According to r2SCAN on HSE06 geometries, Ag on the Ti site in rutile titanium dioxide [No. 136] (defect charge -2, spin quantum number 1/2, local symmetry approx. C2h) has a total net spin on silver atoms of 0.47 electrons, a total net spin on oxygen atoms of 0.48 electrons and a total net spin on titanium atoms of 0.05 electrons. According to hybrid DFT (HSE06), Ag on the Al site in α-alumina (charge state -1, total spin 1/2, approximate point group C1) has a total net spin on silver atoms of 0.54 electrons, a total net spin on aluminum atoms of 0.00 electrons and a total net spin on oxygen atoms of 0.46 electrons.